Computed values

Q: What does r2SCAN give for CuInBaTe2Se (#36)?
A: The ΔHf is -0.92 eV/atom.